Q: What does PBEsol on HSE06 geometries give for a vacancy–sulfur defect pair (V(N)–S(N)) in wurtzite aluminum nitride (P63mc) (charge +1, spin 1/2, about C1 symmetry, nucleus: Al with 3 N at 1.88 to 1.90 Å, 2.67 Å from the atom with the most spin)?
A: The ²⁷Al quadrupolar coupling constant is 9.25 MHz and the integrated spin magnetization in the atom's Voronoi volume is 0.134 electrons.

Q: What does PBEsol on HSE06 geometries give for a silicon–nitrogen defect pair (Si(Al)–N(O)) in alpha-aluminum oxide (charge -1, spin 1/2, about C1 symmetry, nucleus: Al with 6 O at 1.84 to 1.97 Å, 3.34 Å from the atom with the most spin) (remark: this charge is never the stable one)?
A: The ²⁷Al quadrupolar coupling constant is 2.19 MHz and the integrated spin magnetization in the atom's Voronoi volume is 0.007 electrons.